Computed values

1. PuFeRa2O6 in Fm-3m: r2SCAN+U E_f -2.8 eV per atom
2. AlMg6Ca in Amm2: r2SCAN meta-GGA E_f 0.0 eV per atom
3. Hf2TiIr2In3 in Amm2: r2SCAN meta-GGA E_f -0.7 eV per atom
4. MoP4O13 in P2_12_12_1: r2SCAN meta-GGA E_f -2.1 eV per atom
5. Ti2Co2In in Immm: r2SCAN meta-GGA E_f -0.2 eV per atom
6. Cu6Pd2Ni in C2/m: r2SCAN meta-GGA E_f 0.0 eV per atom
7. WCa3N3 in P6_3/m: r2SCAN meta-GGA E_f -1.0 eV per atom
8. ZrLa in Pbcm: r2SCAN meta-GGA E_f 0.1 eV per atom
9. Cu3Pd4Ni in P4/mmm: r2SCAN meta-GGA E_f -0.1 eV per atom
10. AlZnAuNb in Pmmm: r2SCAN meta-GGA E_f -0.3 eV per atom
11. In6AgCa in P4/mmm: r2SCAN meta-GGA E_f -0.2 eV per atom
12. PaHg2K3Se6 in C2/m: r2SCAN+rVV10 E_f -1.1 eV per atom
13. C17H18ClNO in P-1: r2SCAN+rVV10 E_f -0.1 eV per atom
14. ReMnIr6 in P4/mmm: r2SCAN meta-GGA E_f -0.2 eV per atom
15. Cs3NaPu2Cl9 in P-3m1: r2SCAN+rVV10 E_f -2.4 eV per atom
16. La3PdGa5O14 in P321: r2SCAN meta-GGA E_f -2.5 eV per atom
17. K3CrBr6 in P21/c: r2SCAN+U+rVV10 E_f -1.6 eV per atom
18. IrTeSe in P3m1: r2SCAN+rVV10 E_f -0.3 eV per atom
19. C15H9N in Fdd2: r2SCAN+rVV10 E_f 0.2 eV per atom
20. MnCa3Sr4O8 in R-3m: r2SCAN+U E_f -2.9 eV per atom
21. Ba9Ta2(N3)N9 in P-1: r2SCAN meta-GGA E_f -1.0 eV per atom
22. Ga3ZnMg in P2_1/m: r2SCAN meta-GGA E_f 0.0 eV per atom
23. BaNaIF2 in P4mm: r2SCAN+rVV10 E_f -3.1 eV per atom
24. PuGaNa2Br6 in R3: r2SCAN+U E_f -1.6 eV per atom